{"compound": "Cs3NaF4", "space_group": "Pm-3m", "method": "GGA-PBE", "remark": "doubtful: the cell and its end members may not have kept one structure", "CsF–NaF mixing energy (Fm-3m endmembers as reference) [meV per atom]": 128.9}